Simulation summary

crystal	space group	system	functional	remark	result
bare Cu(111) slab	-	reaction [C5H7O2]* + Hf(NMe2)4 → NMe2* + [C5H7O2]Hf(NMe2)3* (Hf(NMe2)4 = tetrakis(dimethylamido)hafnium) at a full inhibitor layer of acetylacetone (enol) (bound by Hacac → C5H7O2* + ½ H2; 2.7 per nm²), A = 1.48 nm², P = 10 Pa	transition-state theory on optB88-vdW//r2SCAN+rVV10	not checked against measurements; a product has no bond to the surface, and might desorb; an unconfirmed saddle; with estimated vibrations	log10 of the backward rate constant (s⁻¹) at 250 °C 2.2
conversion of surface-bound WCl₆ and SiH₃ into surface-bound WCl₅ and SiH₃Cl on W(110)	-	-	harmonic transition-state theory on r2SCAN+rVV10//rev-vdW-DF2	the same calculation in rev-vdW-DF2 missed its lab check on barriers; close to its periodic image, so may depend on the cell's size; only an estimate, as no saddle converged; further bonds break past the saddle	log10 of the forward reaction rate per site in s⁻¹ at unit coverages and 200 °C 9.3; log10 of the forward reaction rate per site in s⁻¹ at unit coverages and 300 °C 9.9; log10 of the forward reaction rate per site in s⁻¹ at unit coverages and 400 °C 10.3; log10 of the reverse reaction rate per site in s⁻¹ at unit coverages and 300 °C -18.2
Si(001)-(2×1):H surface, apart from the reacting sites	-	reaction SiH2Cl2(g) → SiHCl2* + H* (dissociative adsorption) at the two atoms of one dimer (bare Ge and bare Ge), 2.36 nm² surface cell	HSE06-D3(BJ)//r2SCAN+rVV10	not checked against measurements	pre-reaction adsorption energy, negative when bound -0.54 eV; reaction energy relative to the separated reactants -2.06 eV
an isolated pair of neutral Cd and Hf atoms	-	lowest electronic state found, spin-unrestricted	scalar-relativistic r2SCAN	spin-contaminated, so the true ground state's may differ	net unpaired electron count at an internuclear distance of 2.2 Å 2; net unpaired electron count at an internuclear distance of 2.4 Å 2
a 6-atom Ta cluster on α-cristobalite SiO2(101) with 4.9 single silanols per nm²	-	lowest flat-lying form	r2SCAN+rVV10	may include a change of the surface itself; the flat form isn't level	minimum Ta–Ta distance within the cluster 2.31 Å; closest contact with a surface O atom 2.11 Å; total Bader charge of the cluster 1.27 e; m_s of the cluster (Hirshfeld, net) 0.1 μB; E_adh (vs. isolated cluster at its as-adsorbed geometry, positive if bound) 4.46 eV
the product complex of the gas-phase reaction Hf(N(CH3)2)3Cp + Si(OH)(NH2)3 → Hf(OSi(NH2)3)(N(CH3)2)2Cp + HN(CH3)2	-	singlet; second reactant: a molecular model of a silanol on nitride; surface modeled: silicon nitride	r2SCAN-D4//ωB97X-D3(BJ)	not checked against measurements	enthalpy relative to the separated reactants at 298 K -141.1 kJ/mol
Mo(C₆H₆)₂(g) + 6 N₂H₄(g) → Mo(s) + 12 HCN(g) + 12 H₂(g)	-	-	optB88-vdW//rev-vdW-DF2	this method missed its lab check, putting depositions too far uphill	reaction energy (electronic) 11.71 eV; reaction Gibbs energy at 200 °C with all gaseous species at partial pressures of 1 bar -3.43 eV; reaction Gibbs energy at 300 °C with all gaseous species at partial pressures of 1 bar -5.88 eV; reaction Gibbs energy at 400 °C with all gaseous species at partial pressures of 1 bar -8.36 eV
bare Ru(0001)	-	band of the rock of CH3 bonded to N (mixed with the antisymmetric N-C stretch of CH3 bonded to N; the 3rd highest in wavenumber of 4 such; 2 modes per cell) at the reacting site after the step Hf(NMe2)4 → Hf(NMe2)3* + NMe2*, 1.0 nm² cell	r2SCAN+rVV10	such values missed their lab check in r2SCAN+rVV10; the product may have lower forms	intensity-weighted average harmonic wavenumber 1037 cm^-1; harmonic wavenumber ν̃ of the deuterated analogue (D instead of H) 809 cm^-1
gas-phase reaction HN(CH3)2 + Si(OCH3)(OSiH3)3 → CH3OH + Si(OSiH3)3(N(CH3)2)	-	second reactant: a molecular model of a methoxy group; surface modeled: silica	ωB97X-D3(BJ)	-	length of the first reactant's hydrogen–nitrogen bond undergoing reaction 1.01 Å; H-N Mayer BO (reacting bond, reactant 1) 0.98; reacting Si-O bond distance in reactant 2 1.62 Å; Mayer bond order (MBO) of the reactive Si–O bond in the second reactant 1.24; q(Si) (Hirshfeld, reacting atom of reactant 2) 0.6 e
NiSi2	Fm-3m	interstitial C	RPBE + defect scattering theory	not checked against measurements; the real crystal may never be dilute in its defects	dρ_0/dc (c → 0) 20.5 μΩ cm per at.%
vacuum-separated ZrO₂ (010) slab containing 6 cation layers and constructed from the monoclinic structure (space group P21/c)	-	surface loading of 3 H₂O for every 27 Å² of each face	r2SCAN+rVV10	not checked against measurements; some molecules are loosely bound and turn easily; sensitive to the arrangement of H; the k-mesh can miss a band edge	electron affinity (EA) based on the bulk conduction band edge, averaged over the top and bottom surfaces 1.63 eV
amorphous Al2O3 on amorphous InGaZnO4	-	Al atom (bonded to 4 O at 1.77 to 1.96 Å and 1 F at 1.78 Å; bonded to the added F; 3.3 Å into the amorphous Al2O3 from the interface) at an O vacancy with added 2 F (charge 0; 5.6 Å into the amorphous Al2O3 from the interface) in a stack	PBEsol ΔSCF on HSE06 geometries	atoms' shifts narrowly missed their lab check; one small model of the interface; the frozen core made Al's shifts 12% off in test molecules	Al 2p core-level shift relative to the same atom in the defect-free structure 0.45 eV; Al 2p core-level shift in the initial-state approximation, with respect to the same atom in the absence of the defect 0.39 eV; screening part of the defect-induced Al 2p core-level shift (same atom, with vs. without the defect) 0.06 eV